Crystal	Symmetry	Method	Result
NbNiB₄ (niobium nickel boride)	Cmmm, orthorhombic	HISS	average DOS within approximately ±0.4 eV of the Fermi level 0.242 states/eV per atom
Al₃As₃Ga₂P₂	R3m, rhombohedral	AM05	calculated lowest direct bandgap 1.256 eV